Relaxed structures from a DFT study of these cases:
- C on N's site with added H near the interface of SiO2 on the polar faces of GaN
- C on N's site near the interface of SiO2 on the polar faces of GaN

They can include metastable forms and reference structures, such as a clean host or a free molecule. Learned potentials proposed many of the starting structures, and made any amorphous part.

A periodic cell (CGa79H7N74O73Si33, charge +4), relaxed in r2SCAN:
267
Lattice="11.4786 0 0 -0.4415 11.4701 0 0.483 -0.349 25.1699" pbc="T T T"
N 2.307 8.865 0.427
N 8.463 7.225 0.509
N 4.597 11.134 0.604
N 9.387 4.203 0.698
N 6.255 4.909 0.739
N 3.23 5.75 0.71
N 0.125 6.499 0.699
N 5.41 8.033 0.674
N 1.896 0.481 0.843
N 1.017 3.486 0.845
N 10.713 9.584 0.822
N 7.723 10.381 0.845
N 10.32 1.203 0.902
N 7.198 1.947 0.886
N 4.109 2.739 0.951
Ga 1.883 7.082 1.247
Ga 10.261 7.755 1.227
Ga 4.073 9.365 1.206
Ga 3.72 0.9 1.344
Ga 11.132 4.761 1.338
Ga 8.024 5.458 1.254
Ga 7.197 8.573 1.304
Ga 1.033 10.108 1.305
Ga 6.762 0.136 1.381
Ga 8.98 2.449 1.413
Ga 2.766 4.016 1.43
Ga 5 6.232 1.361
Ga 0.57 1.722 1.486
Ga 5.881 3.207 1.502
Ga 9.458 10.906 1.486
N 1.907 7.061 3.247
N 10.27 7.795 3.229
N 4.097 9.334 3.218
N 6.755 0.142 3.346
N 3.684 0.907 3.332
N 11.164 4.741 3.31
N 8.069 5.513 3.253
N 4.991 6.274 3.309
N 7.188 8.56 3.266
N 1.031 10.087 3.278
N 0.589 1.693 3.419
N 8.958 2.448 3.379
N 5.873 3.206 3.425
N 2.777 3.993 3.371
N 9.424 10.86 3.418
Ga 9.396 4.248 3.929
Ga 3.224 5.786 3.945
Ga 0.131 6.539 3.891
Ga 8.521 7.295 3.889
Ga 5.42 8.066 3.915
Ga 2.356 8.83 3.923
Ga 10.754 9.556 3.937
Ga 1.92 0.39 3.961
Ga 10.296 1.182 4.019
Ga 7.196 1.917 4.004
Ga 4.093 2.691 3.997
Ga 1.011 3.487 3.989
Ga 6.319 5.009 3.958
Ga 7.64 10.333 3.962
Ga 4.55 11.093 3.955
N 1.9 0.393 5.923
N 1.01 3.47 5.935
N 9.398 4.251 5.886
N 6.319 5.021 5.914
N 3.239 5.771 5.908
N 0.136 6.53 5.881
N 8.527 7.34 5.854
N 5.429 8.057 5.899
N 2.355 8.837 5.898
N 10.758 9.574 5.901
N 7.637 10.343 5.924
N 4.55 11.101 5.927
N 10.293 1.176 5.974
N 7.179 1.937 5.952
N 4.085 2.705 5.958
Ga 8.947 2.467 6.541
Ga 11.161 4.741 6.529
Ga 8.105 5.579 6.468
Ga 1.912 7.052 6.503
Ga 10.285 7.813 6.529
Ga 9.416 10.831 6.544
Ga 6.756 0.146 6.572
Ga 3.656 0.9 6.56
Ga 0.6 1.679 6.573
Ga 5.857 3.236 6.561
Ga 2.761 4.003 6.562
Ga 4.997 6.282 6.576
Ga 7.186 8.572 6.559
Ga 4.116 9.323 6.572
Ga 1.021 10.094 6.579
H 7.522 4.56 8.072
N 1.927 7.048 8.449
N 6.767 0.137 8.533
N 3.638 0.889 8.516
N 0.612 1.662 8.536
N 8.932 2.444 8.479
N 5.83 3.23 8.529
N 2.726 4.003 8.521
N 11.181 4.7 8.49
C 8.025 5.418 8.534
N 10.253 7.781 8.492
N 7.19 8.553 8.53
N 9.437 10.798 8.496
N 4.971 6.274 8.562
N 4.129 9.313 8.552
N 1.013 10.084 8.563
Ga 10.282 1.148 9.037
Ga 0.158 6.515 9.01
Ga 4.051 2.696 9.086
Ga 4.55 11.126 9.143
Ga 7.166 1.94 9.16
Ga 1 3.432 9.223
Ga 9.455 4.171 9.198
Ga 3.194 5.768 9.187
Ga 8.492 7.27 9.189
Ga 5.457 8.033 9.227
Ga 2.343 8.803 9.153
Ga 10.745 9.53 9.225
Ga 7.679 10.337 9.18
Ga 1.909 0.384 9.255
Ga 6.151 4.976 9.392
N 10.232 1.175 10.908
N 0.231 6.516 10.883
N 3.986 2.747 10.973
N 7.124 1.947 11.102
N 9.391 4.178 11.119
N 3.227 5.757 11.136
N 2.38 8.799 11.109
N 7.742 10.349 11.123
N 4.534 11.148 11.118
N 8.507 7.242 11.159
N 5.481 8.042 11.241
N 1.925 0.4 11.302
N 0.907 3.418 11.257
N 6.195 4.931 11.343
N 10.784 9.473 11.256
Ga 4.137 9.348 11.528
Ga 6.799 0.146 11.728
Ga 8.916 2.391 11.713
Ga 11.123 4.845 11.674
Ga 10.336 7.592 11.702
Ga 9.528 10.896 11.711
Ga 3.745 1.03 11.783
Ga 0.42 1.547 11.768
Ga 5.717 3.085 11.806
Ga 2.731 3.982 11.805
Ga 8.02 5.439 11.8
Ga 1.895 7.018 11.765
Ga 7.27 8.601 11.902
Ga 1.08 10.036 11.939
Ga 4.919 6.284 12.02
O 10.638 6.079 13.076
O 10.965 0.33 13.197
O 4.882 2.004 13.224
H 2.767 3.959 13.344
H 1.704 6.921 13.303
O 6.191 11.216 13.444
O 8.898 1.932 13.454
O 8.2 5.301 13.575
O 7.419 8.88 13.689
O 1.447 9.751 13.67
O 4.813 6.403 13.822
Si 9.812 0.897 14.29
Si 9.617 5.576 14.278
Si 7.08 10.295 14.43
O 8.508 11.063 14.736
Si 4.967 2.393 14.843
O 6.049 3.62 14.873
O 10.182 4.217 14.909
O 3.073 8.024 14.892
O 3.564 10.584 14.944
Si 2.36 9.485 14.962
Si 3.904 6.655 15.139
O 2.81 5.429 15.241
O 3.504 2.87 15.335
O 9.635 6.807 15.312
O 10.559 1.658 15.492
O 5.445 1.153 15.74
O 0.984 3.446 15.682
O 6.1 10.186 15.723
Si 10.888 3.187 15.944
Si 2.483 3.983 15.925
O 7.351 5.85 16.024
Si 4.738 11.033 15.986
Si 6.769 4.317 16.167
O 1.518 9.587 16.314
Si 8.507 6.943 16.458
O 4.729 6.772 16.555
O 8.176 8.523 16.645
O 7.903 3.306 16.694
O 10.479 9.878 16.851
O 5.601 4.444 17.292
O 10.341 3.377 17.465
O 2.626 4.179 17.494
Si 0.464 9.598 17.518
Si 9.001 9.652 17.49
O 4.212 10.771 17.487
O 8.08 10.971 17.668
Si 5.259 5.926 17.877
O 9.099 6.474 17.884
Si 8.812 3.21 18.049
O 0.509 8.167 18.294
O 0.88 10.791 18.549
O 6.589 6.429 18.691
O 8.577 1.818 18.811
Si 2.726 4.892 18.926
O 4.053 5.827 18.942
Si 4.859 -0.166 19.006
Si 7.988 0.326 18.977
O 9.36 9.199 19.012
O 6.393 0.311 19.118
O 8.336 4.359 19.096
Si 8.123 5.967 19.079
O 3.946 1.159 19.242
O 1.441 5.819 19.219
Si 0.972 7.32 19.597
O 2.872 3.654 19.931
O 4.024 10.086 20.03
Si 1.152 -0.135 20.071
Si 3.072 2.091 20.242
O 2.25 8.073 20.247
O 1.592 1.412 20.269
O 8.11 11.083 20.328
Si 9.392 10.108 20.362
O 8.585 6.611 20.48
O 10.663 11.094 20.515
O 11.22 7.169 20.659
Si 2.852 9.405 20.933
O 1.669 10.499 21.073
Si 9.754 7.38 21.294
O 9.423 8.957 21.487
O 3.897 2.168 21.639
O 5.463 0.107 22.308
O 3.249 8.979 22.472
Si 4.797 1.499 22.76
O 9.684 6.776 22.834
O 5.708 8.973 23.395
O 5.989 2.31 23.53
O 4.935 4.477 23.485
O 11.089 4.567 23.535
O 1.141 7.64 23.488
O 9.754 2.221 23.645
O 8.395 4.442 23.617
O 2.332 5.02 23.561
O 1.132 1.214 23.738
O 6.978 6.552 23.653
O 7.785 -0.228 23.81
O 4.295 6.896 23.77
O 8.278 8.642 23.845
Si 2.283 8.716 23.764
Ga 5.602 10.707 23.79
O 9.918 10.651 23.832
O 3.724 0.965 23.913
Ga 6.642 4.101 23.946
Ga 0.766 5.898 23.886
Si 8.538 7.059 23.931
O 1.596 10.195 23.888
Si 9.807 3.77 24.034
Ga 10.864 0.895 24.068
Si 3.772 5.384 24.083
Si 5.743 7.566 24.068
Si 2.305 0.273 24.245
Si 8.444 10.179 24.237
H 7.673 1.558 25.029
H 1.511 3.085 24.99
H 11.142 9.364 24.975
H 4.667 2.415 25.105

A periodic cell (CGa79H7N74O73Si33), relaxed in r2SCAN:
267
Lattice="11.4786 0 0 -0.4415 11.4701 0 0.483 -0.349 25.1699" pbc="T T T"
N 2.299 8.861 0.428
N 8.455 7.217 0.503
N 4.59 11.127 0.599
N 9.378 4.195 0.689
N 6.245 4.894 0.735
N 3.217 5.745 0.706
N 0.116 6.493 0.702
N 5.405 8.025 0.676
N 1.886 0.475 0.84
N 1.008 3.479 0.839
N 10.707 9.58 0.814
N 7.717 10.373 0.835
N 10.312 1.201 0.897
N 7.193 1.938 0.886
N 4.106 2.735 0.959
Ga 10.254 7.75 1.237
Ga 4.068 9.361 1.212
Ga 3.715 0.896 1.347
Ga 11.121 4.752 1.348
Ga 8.011 5.445 1.256
Ga 1.877 7.074 1.257
Ga 7.19 8.567 1.311
Ga 1.026 10.103 1.311
Ga 6.753 0.129 1.383
Ga 8.973 2.442 1.426
Ga 2.76 4.009 1.431
Ga 4.992 6.216 1.36
Ga 0.56 1.716 1.495
Ga 5.876 3.198 1.515
Ga 9.451 10.903 1.488
N 8.057 5.509 3.245
N 1.894 7.056 3.242
N 10.255 7.79 3.224
N 4.086 9.33 3.214
N 6.747 0.137 3.342
N 3.674 0.902 3.328
N 11.149 4.733 3.304
N 4.978 6.269 3.3
N 7.178 8.556 3.261
N 1.019 10.082 3.273
N 0.579 1.687 3.415
N 8.947 2.445 3.378
N 5.864 3.2 3.428
N 2.764 3.988 3.364
N 9.413 10.856 3.412
Ga 9.379 4.247 3.942
Ga 3.211 5.781 3.944
Ga 0.115 6.531 3.894
Ga 8.506 7.287 3.896
Ga 5.407 8.06 3.914
Ga 2.343 8.825 3.924
Ga 10.74 9.552 3.939
Ga 1.908 0.387 3.962
Ga 10.284 1.181 4.022
Ga 7.188 1.916 4.011
Ga 4.081 2.69 3.999
Ga 0.997 3.484 3.993
Ga 6.306 5.009 3.962
Ga 7.629 10.33 3.965
Ga 4.54 11.091 3.957
N 8.512 7.331 5.848
N 1.893 0.385 5.917
N 0.998 3.463 5.925
N 9.38 4.252 5.887
N 6.304 5.017 5.904
N 3.225 5.766 5.893
N 0.122 6.524 5.87
N 5.42 8.053 5.89
N 2.346 8.831 5.888
N 10.747 9.566 5.894
N 7.628 10.338 5.922
N 4.544 11.096 5.922
N 10.283 1.17 5.969
N 7.172 1.933 5.952
N 4.077 2.699 5.951
Ga 8.944 2.466 6.545
Ga 11.148 4.73 6.532
Ga 8.08 5.573 6.494
Ga 1.901 7.04 6.501
Ga 10.273 7.799 6.527
Ga 9.411 10.824 6.542
Ga 6.752 0.143 6.571
Ga 3.649 0.896 6.555
Ga 0.592 1.674 6.567
Ga 5.851 3.234 6.559
Ga 2.748 3.997 6.558
Ga 4.983 6.273 6.573
Ga 7.179 8.562 6.558
Ga 4.107 9.315 6.568
Ga 1.013 10.084 6.571
H 7.609 4.486 8.115
N 1.908 7.042 8.43
N 6.761 0.138 8.53
N 3.634 0.887 8.508
N 0.605 1.652 8.527
N 8.935 2.435 8.479
N 5.829 3.23 8.521
N 2.725 3.998 8.5
N 11.181 4.69 8.479
C 8.015 5.412 8.54
N 4.942 6.279 8.543
N 10.24 7.773 8.484
N 7.182 8.55 8.526
N 4.117 9.313 8.544
N 9.429 10.791 8.493
N 1.003 10.076 8.551
Ga 10.268 1.149 9.022
Ga 0.146 6.505 9.002
Ga 7.164 1.948 9.146
Ga 4.044 2.708 9.071
Ga 2.326 8.787 9.141
Ga 4.542 11.125 9.127
Ga 1.9 0.377 9.228
Ga 0.995 3.437 9.195
Ga 9.445 4.192 9.188
Ga 3.18 5.769 9.184
Ga 8.478 7.255 9.176
Ga 5.444 8.024 9.205
Ga 10.734 9.519 9.204
Ga 7.667 10.331 9.167
Ga 6.158 5.006 9.346
N 10.231 1.16 10.903
N 0.216 6.501 10.869
N 3.983 2.739 10.957
N 7.122 1.942 11.096
N 9.378 4.171 11.127
N 3.216 5.753 11.11
N 2.366 8.784 11.091
N 7.734 10.346 11.116
N 4.53 11.137 11.112
N 0.908 3.411 11.225
N 8.495 7.239 11.159
N 5.474 8.034 11.232
N 10.781 9.462 11.246
N 1.921 0.384 11.288
N 6.185 4.936 11.325
Ga 4.12 9.329 11.485
Ga 11.119 4.826 11.639
Ga 6.796 0.14 11.706
Ga 3.737 1.026 11.743
Ga 0.431 1.554 11.709
Ga 8.921 2.385 11.692
Ga 10.335 7.572 11.664
Ga 9.532 10.883 11.686
Ga 5.709 3.089 11.76
Ga 2.722 3.983 11.805
Ga 8.014 5.421 11.777
Ga 1.882 6.988 11.79
Ga 7.265 8.594 11.883
Ga 1.084 10.013 11.918
Ga 4.889 6.264 11.996
O 10.629 6.048 13.07
O 10.946 0.293 13.199
O 4.872 2.02 13.222
H 2.75 3.936 13.33
H 1.676 6.929 13.3
O 6.202 11.279 13.446
O 8.914 1.946 13.451
O 8.174 5.314 13.572
O 7.407 8.911 13.679
O 1.46 9.756 13.664
O 4.782 6.39 13.815
Si 9.813 0.892 14.27
Si 9.6 5.573 14.252
Si 7.068 10.326 14.408
Si 4.954 2.408 14.823
O 8.491 11.086 14.772
O 6.047 3.628 14.874
O 10.135 4.227 14.949
O 3.13 8.07 14.949
Si 2.37 9.497 14.953
O 3.541 10.636 14.954
Si 3.911 6.669 15.147
O 3.505 2.893 15.348
O 2.809 5.47 15.337
O 9.626 6.81 15.296
O 10.574 1.658 15.475
O 5.44 1.183 15.748
O 0.973 3.483 15.68
O 6.088 10.208 15.71
Si 10.884 3.188 15.931
Si 2.484 4.004 15.94
O 7.357 5.837 16.038
Si 4.733 11.063 15.976
Si 6.766 4.308 16.165
O 1.514 9.601 16.307
Si 8.51 6.936 16.446
O 4.77 6.78 16.558
O 7.894 3.29 16.702
O 8.174 8.514 16.654
O 10.478 9.881 16.855
O 5.61 4.431 17.302
O 10.341 3.345 17.468
O 2.61 4.088 17.526
Si 0.471 9.605 17.511
Si 8.999 9.65 17.486
O 4.22 10.794 17.485
O 8.076 10.966 17.678
Si 5.257 5.92 17.868
O 9.104 6.467 17.876
Si 8.811 3.196 18.046
O 0.508 8.175 18.295
O 0.883 10.804 18.54
O 6.589 6.414 18.699
O 8.565 1.811 18.823
Si 2.725 4.856 18.925
O 4.049 5.799 18.928
Si 4.853 -0.173 19.014
Si 7.985 0.314 18.99
O 9.357 9.196 19.008
O 6.394 0.289 19.143
O 8.349 4.353 19.093
Si 8.125 5.962 19.069
O 1.438 5.802 19.186
O 3.958 1.16 19.263
Si 0.979 7.303 19.582
O 2.867 3.654 19.975
O 4.005 10.055 20.001
Si 1.17 -0.142 20.074
O 2.262 8.039 20.229
O 1.627 1.393 20.306
Si 3.105 2.095 20.29
O 8.12 11.072 20.336
Si 9.408 10.103 20.359
O 8.59 6.613 20.463
O 10.668 11.104 20.491
O 11.222 7.141 20.642
Si 2.856 9.372 20.934
O 1.653 10.447 21.058
Si 9.762 7.364 21.294
O 9.46 8.948 21.474
O 3.962 2.188 21.655
O 5.346 0.035 22.324
O 3.243 8.929 22.455
Si 4.835 1.476 22.794
O 9.664 6.758 22.82
O 5.729 8.963 23.394
O 4.919 4.469 23.497
O 11.063 4.592 23.527
O 2.326 5.045 23.546
O 1.121 7.653 23.497
O 6.052 2.238 23.558
O 9.779 2.23 23.606
O 8.364 4.416 23.62
O 6.974 6.566 23.644
O 1.122 1.193 23.718
O 7.787 -0.242 23.789
O 4.276 6.911 23.788
O 8.317 8.641 23.827
Si 2.29 8.705 23.769
Ga 5.601 10.702 23.772
O 9.913 10.656 23.812
O 3.701 1.041 23.941
Ga 0.762 5.902 23.912
Si 8.528 7.056 23.934
O 1.647 10.205 23.865
Si 9.792 3.77 24.033
Ga 6.604 4.005 23.955
Ga 10.858 0.896 24.092
Si 3.775 5.383 24.079
Si 5.734 7.562 24.075
Si 2.314 0.285 24.249
Si 8.445 10.177 24.233
H 7.646 1.554 25.029
H 1.504 3.074 24.985
H 11.135 9.357 24.967
H 4.664 2.408 25.113

A periodic cell (CGa79H7N74O73Si33, charge +1, net moment 1 μB), relaxed in r2SCAN:
267
Lattice="11.4786 0 0 -0.4415 11.4701 0 0.483 -0.349 25.1699" pbc="T T T"
N 2.306 8.863 0.431
N 8.462 7.219 0.507
N 4.597 11.13 0.602
N 9.385 4.197 0.695
N 6.251 4.898 0.741
N 3.225 5.748 0.711
N 0.123 6.496 0.704
N 5.411 8.028 0.678
N 1.893 0.478 0.844
N 1.016 3.482 0.843
N 10.713 9.582 0.818
N 7.724 10.375 0.841
N 10.319 1.203 0.9
N 7.198 1.941 0.89
N 4.111 2.737 0.961
Ga 10.261 7.752 1.233
Ga 4.074 9.363 1.209
Ga 3.721 0.898 1.344
Ga 11.129 4.755 1.344
Ga 8.018 5.448 1.253
Ga 1.883 7.078 1.254
Ga 7.197 8.569 1.308
Ga 1.033 10.105 1.308
Ga 6.76 0.131 1.381
Ga 8.979 2.444 1.422
Ga 2.766 4.012 1.431
Ga 4.999 6.221 1.36
Ga 0.567 1.719 1.493
Ga 5.882 3.201 1.514
Ga 9.458 10.905 1.487
N 1.902 7.059 3.246
N 10.264 7.793 3.227
N 4.093 9.332 3.217
N 6.752 0.139 3.346
N 3.68 0.905 3.331
N 11.157 4.737 3.307
N 8.064 5.512 3.25
N 4.986 6.272 3.306
N 7.185 8.559 3.265
N 1.026 10.085 3.276
N 0.585 1.691 3.418
N 8.952 2.446 3.381
N 5.869 3.203 3.432
N 2.77 3.991 3.369
N 9.42 10.859 3.416
Ga 9.387 4.247 3.932
Ga 3.218 5.784 3.943
Ga 0.124 6.535 3.89
Ga 8.515 7.293 3.89
Ga 5.414 8.063 3.912
Ga 2.35 8.829 3.922
Ga 10.748 9.555 3.936
Ga 1.914 0.389 3.959
Ga 10.29 1.183 4.017
Ga 7.192 1.917 4.007
Ga 4.086 2.692 3.997
Ga 1.004 3.486 3.99
Ga 6.313 5.01 3.958
Ga 7.635 10.333 3.961
Ga 4.545 11.093 3.954
N 1.897 0.39 5.92
N 1.003 3.468 5.929
N 9.389 4.252 5.885
N 6.313 5.02 5.911
N 3.235 5.769 5.9
N 0.13 6.529 5.875
N 8.521 7.338 5.851
N 5.426 8.056 5.895
N 2.352 8.836 5.892
N 10.754 9.572 5.897
N 7.633 10.342 5.924
N 4.547 11.099 5.926
N 10.287 1.175 5.972
N 7.174 1.936 5.955
N 4.08 2.703 5.956
Ga 8.945 2.467 6.537
Ga 11.155 4.737 6.526
Ga 8.097 5.577 6.469
Ga 1.909 7.046 6.5
Ga 10.282 7.808 6.525
Ga 9.414 10.828 6.539
Ga 6.754 0.144 6.569
Ga 3.652 0.899 6.556
Ga 0.597 1.678 6.566
Ga 5.852 3.235 6.558
Ga 2.753 4.001 6.559
Ga 4.992 6.278 6.572
Ga 7.183 8.567 6.555
Ga 4.112 9.319 6.569
Ga 1.019 10.089 6.572
H 7.549 4.538 8.078
N 1.921 7.045 8.434
N 6.762 0.138 8.532
N 3.635 0.888 8.512
N 0.606 1.659 8.529
N 8.928 2.443 8.477
N 5.826 3.232 8.526
N 2.721 4.003 8.507
N 11.172 4.699 8.479
C 8.014 5.42 8.536
N 10.247 7.78 8.487
N 7.186 8.553 8.528
N 4.124 9.312 8.548
N 9.432 10.797 8.494
N 4.965 6.275 8.551
N 1.008 10.08 8.556
Ga 10.274 1.15 9.026
Ga 0.155 6.512 9.008
Ga 4.04 2.703 9.081
Ga 2.334 8.792 9.149
Ga 4.543 11.125 9.134
Ga 1.903 0.381 9.239
Ga 7.159 1.945 9.152
Ga 0.995 3.436 9.209
Ga 9.451 4.174 9.194
Ga 3.187 5.768 9.193
Ga 8.488 7.27 9.183
Ga 5.451 8.029 9.218
Ga 10.741 9.527 9.213
Ga 7.672 10.336 9.171
Ga 6.146 4.984 9.38
N 10.228 1.169 10.902
N 0.224 6.509 10.872
N 3.982 2.744 10.965
N 7.119 1.947 11.099
N 9.379 4.178 11.118
N 3.222 5.757 11.116
N 2.371 8.789 11.098
N 7.737 10.35 11.117
N 4.53 11.142 11.117
N 0.902 3.416 11.231
N 8.5 7.244 11.159
N 5.477 8.039 11.239
N 1.92 0.393 11.293
N 6.186 4.935 11.339
N 10.783 9.47 11.252
Ga 4.123 9.336 11.503
Ga 11.123 4.84 11.65
Ga 6.796 0.143 11.713
Ga 0.424 1.555 11.734
Ga 8.915 2.389 11.699
Ga 10.338 7.581 11.679
Ga 9.53 10.891 11.694
Ga 3.737 1.03 11.76
Ga 5.707 3.087 11.786
Ga 2.722 3.989 11.817
Ga 8.014 5.435 11.79
Ga 1.888 6.999 11.8
Ga 7.266 8.602 11.894
Ga 1.087 10.022 11.93
Ga 4.892 6.275 12.016
O 10.623 6.062 13.067
O 10.959 0.321 13.194
O 4.874 2.021 13.228
H 2.745 3.942 13.34
H 1.68 6.917 13.309
O 6.208 11.278 13.448
O 8.918 1.958 13.453
O 8.182 5.312 13.575
O 7.416 8.914 13.683
O 1.468 9.765 13.669
O 4.793 6.398 13.825
Si 9.821 0.908 14.277
Si 9.605 5.58 14.263
Si 7.077 10.33 14.416
Si 4.96 2.414 14.836
O 8.506 11.091 14.756
O 6.053 3.634 14.874
O 10.153 4.233 14.938
O 3.129 8.072 14.941
Si 2.378 9.504 14.961
O 3.555 10.637 14.953
Si 3.915 6.677 15.159
O 3.508 2.899 15.349
O 2.816 5.473 15.335
O 9.631 6.819 15.299
O 10.58 1.67 15.479
O 0.982 3.49 15.686
O 6.1 10.216 15.715
O 5.448 1.187 15.751
Si 10.893 3.2 15.939
Si 2.491 4.011 15.951
O 7.364 5.846 16.034
Si 4.741 11.067 15.984
Si 6.77 4.319 16.168
O 1.524 9.612 16.312
Si 8.514 6.946 16.453
O 4.773 6.793 16.565
O 7.901 3.301 16.701
O 8.182 8.524 16.656
O 10.487 9.885 16.855
O 5.611 4.444 17.299
O 10.344 3.362 17.469
O 2.62 4.1 17.534
Si 0.478 9.611 17.517
Si 9.01 9.656 17.492
O 4.224 10.799 17.489
O 8.087 10.973 17.677
Si 5.261 5.931 17.875
O 9.109 6.473 17.88
Si 8.814 3.206 18.048
O 0.518 8.178 18.294
O 0.886 10.807 18.548
O 6.596 6.425 18.699
O 8.574 1.818 18.82
Si 2.733 4.866 18.935
O 4.056 5.81 18.936
Si 4.861 -0.165 19.018
Si 7.993 0.322 18.989
O 9.369 9.204 19.013
O 6.402 0.298 19.139
O 8.349 4.36 19.096
Si 8.13 5.969 19.074
O 1.446 5.81 19.196
O 3.964 1.167 19.268
Si 0.985 7.311 19.587
O 2.876 3.663 19.982
O 4.016 10.065 20.008
Si 1.174 -0.134 20.08
O 2.266 8.052 20.237
O 1.627 1.404 20.305
Si 3.106 2.102 20.29
O 8.126 11.081 20.336
Si 9.413 10.111 20.365
O 8.596 6.618 20.469
O 10.675 11.108 20.506
O 11.228 7.155 20.646
Si 2.862 9.384 20.936
O 1.667 10.465 21.067
Si 9.767 7.373 21.296
O 9.456 8.955 21.481
O 3.958 2.189 21.662
O 5.377 0.05 22.32
O 3.252 8.945 22.462
Si 4.836 1.481 22.793
O 9.675 6.763 22.824
O 5.733 8.966 23.397
O 4.927 4.471 23.5
O 11.073 4.588 23.534
O 1.13 7.651 23.498
O 6.049 2.248 23.564
O 9.778 2.229 23.618
O 8.374 4.424 23.628
O 2.333 5.04 23.554
O 6.979 6.565 23.648
O 1.131 1.2 23.727
O 7.794 -0.237 23.8
O 4.282 6.911 23.789
O 8.316 8.642 23.837
Si 2.294 8.708 23.767
Ga 5.609 10.704 23.774
O 9.921 10.655 23.821
O 3.714 1.02 23.941
Ga 0.768 5.902 23.907
Si 8.535 7.056 23.933
O 1.637 10.203 23.876
Si 9.8 3.771 24.037
Ga 6.616 4.019 23.954
Ga 10.865 0.897 24.089
Si 3.781 5.385 24.081
Si 5.74 7.564 24.074
Si 8.453 10.178 24.237
Si 2.317 0.282 24.251
H 7.653 1.557 25.033
H 1.511 3.077 24.989
H 11.141 9.361 24.972
H 4.672 2.413 25.115
